According to HSE, O vacancy near the amorphous Al2O3/amorphous InGaZn4O7 interface (2.2 Å into the amorphous InGaZn4O7 from interface 1) (remark: one site in one model; shallow levels aren't counted; a lower structure may be missing) has an equilibrium trap charge state with E_F at E_v of a-InGaZn4O7 of 2 e and a q at E_F = E_CBM of amorphous InGaZn4O7 of 0.00 e.